Calculated properties

According to r²SCAN+rVV10, a single Zr adatom on the Pt(100) surface has a nearest-neighbor Pt distance at the saddle point of the minimum-barrier hop of 2.35 Å, a vertical distance above the clean surface's outermost atom at the saddle of the minimum-barrier hop of 1.76 Å, a Bader charge at the saddle point for the most favorable hop of 1.63 e and an absolute Hirshfeld spin moment of the adatom at the saddle point of the easiest hop of 0.00 μ_B.